Calculated properties

When the band of the umbrella of CH3 bonded to C (mixed with the wag of CH2 bonded to C and N; 5 modes per cell) at the reacting site after the step Hf(NEtMe)4 → Hf(NEtMe)3* + NEtMe* on bare buckled-dimer Si(100)-p(2×2) surface (1.2 nm² cell) is calculated with rev-vdW-DF2 (remark: not checked against measurements; the product may have lower forms), the surface-normal component of the infrared intensity per cell is 10 km/mol.

When the band of the antisymmetric Hf-Cl stretch of Cl bonded to Hf (the lower in wavenumber of 2 such; one mode per cell) at the reacting site after the step Hf-O-H* + HfCl4 → Hf-O-HfCl3* + HCl (earlier: HfCl4 binds at O-H and loses Cl as HCl, then H2O replaces the grafted group's Cl with OH, releasing HCl (three times)) on α-cristobalite SiO2(101) with 4.9 single silanols per nm² (1.6 nm² cell) is calculated with DFT-PBEsol (remark: not checked against measurements; the product may have lower forms; less sure, as it couples to atoms that were held; rough, from few k-points), the infrared intensity per cell, sum of the two in-plane polarizations is 46 km/mol.

When the band of the N-H stretch of hydrogen-bonded NH2 bonded to Si (one mode per cell) at the reacting site after the step N-H* + Hf(NEtMe)4 → N-Hf(NEtMe)3* + HNEtMe on β-Si<sub>3</sub>N<sub>4</sub>(0001) covered with NH<sub>2</sub> (6.0 nm⁻²) and NH (6.0 nm⁻²) (1.5 nm² cell) is calculated with DFT-PBEsol (remark: not checked against measurements; the product may have lower forms), the surface-normal component of the infrared intensity per cell is 82 km/mol.